With HSE06 on r2SCAN+rVV10 geometries, we obtain for the 6-cation-layer unsupported (112) slab of anatase TiO2 (space group I41/amd) (with 1 NH3 taken up on each face per 29 Å² cell) (remark: not checked against measurements; sensitive to the arrangement of H; the k-mesh can miss a band edge) an electron affinity (from the bulk band edge, mean of both faces) of 3.33 eV. With r2SCAN+rVV10, we obtain for a freestanding (011)-oriented ZrO2 thin film 8 cation layers thick, cut from the ferroelectric orthorhombic Pca2_1 phase (polar axis c, with 1 × (O replaced by N on the positive face and H⁺ added on the negative face) per 38 Å² cell) (remark: not checked against measurements; sensitive to the arrangement of H; the k-mesh can miss a band edge) an electron affinity (from the bulk band edge, polarization's positive face) of 1.91 eV and an electron affinity (from the bulk band edge, polarization's negative face) of 1.70 eV. Calculations on a free-standing (001) film of 3 cation layers cut from polar orthorhombic (Pca21) Hf0.5Zr0.5O2 (polar axis c, Hf and Zr in alternate planes, with 2 H2O taken up on each face and 1 × (H⁺ taken off on the positive face and H⁺ added on the negative face) per 26 Å² cell) with one-shot HSE06 on r2SCAN+rVV10 orbitals and geometries (remark: not checked against measurements; sensitive to the arrangement of H; the k-mesh can miss a band edge) yield an electron affinity (from the bulk band edge, polarization's positive face) of 1.07 eV and an electron affinity (from the bulk band edge, polarization's negative face) of 0.61 eV. With one-shot HSE06 on r2SCAN+rVV10 orbitals and geometries, we obtain for a (001)-cut slab of θ-Al2O3 (C2/m) with 4 cationic layers and vacuum on both sides (indexed on a 11.8 × 2.9 × 5.6 Å cell, bare) (remark: not checked against measurements; it may have no barrier to the lower form; only metastable; the k-mesh can miss a band edge) an electron affinity (from the bulk band edge, mean of both faces) of 1.96 eV. With r2SCAN+rVV10, we obtain for a freestanding (001)-oriented monoclinic HfO2 (P21/c) thin film with a thickness of 6 cation layers (with 3 H2O taken up on each face per 26 Å² cell) (remark: not checked against measurements; some molecules are loosely bound and turn easily; sensitive to the arrangement of H; the k-mesh can miss a band edge) an electron affinity (from the bulk band edge, mean of both faces) of 2.46 eV. Calculations on a free-standing (01-11) film of 6 cation layers cut from hexagonal (P-3m1) La2O3 (indexed on a 3.9 × 3.9 × 6.1 Å cell, 2×1 cell, with 1 H2O taken up on each face per 55 Å² cell) with one-shot HSE06 on r2SCAN+rVV10 orbitals and geometries (remark: not checked against measurements; sensitive to the arrangement of H; the k-mesh can miss a band edge) yield an electron affinity (from the bulk band edge, mean of both faces) of 0.56 eV. With r2SCAN+rVV10, we obtain for a substrate-free film of 6 cation layers cut parallel to (0001) from a wurtzite-type AlN crystal (P63mc) (2×2 cell, with 3 × (Cl⁻ added on the positive face and H⁺ added on the negative face) per 33 Å² cell) (remark: not checked against measurements; sensitive to the arrangement of H; the k-mesh can miss a band edge) an electron affinity (from the bulk band edge, polarization's positive face) of 3.79 eV and an electron affinity (from the bulk band edge, polarization's negative face) of -0.64 eV. With r2SCAN+rVV10, we obtain for a substrate-free film of 10 cation layers cut parallel to (11-20) from a wurtzite-type ZnO crystal (P63mc) (with 3 HF taken up on each face per 29 Å² cell) (remark: not checked against measurements; sensitive to the arrangement of H; the k-mesh can miss a band edge) an electron affinity (from the bulk band edge, mean of both faces) of 5.63 eV.